DFT results

crystal & method & remark & result \\
\hline
NbSi$_{2}$(0001) deposited on In$_{4}$Se$_{3}$(010) & r2SCAN+rVV10 & - & shortest interatomic distance across the interface 2.69 Å; interfacial dipole energy -0.114 eV \\
Ti$_{3}$AlC(111) deposited on Cu$_{3}$AsS$_{4}$(110) & r2SCAN+rVV10 & this method failed a lab check: work of separation & work per unit area to separate the interface into two free surfaces 3.24 J/m^2 \\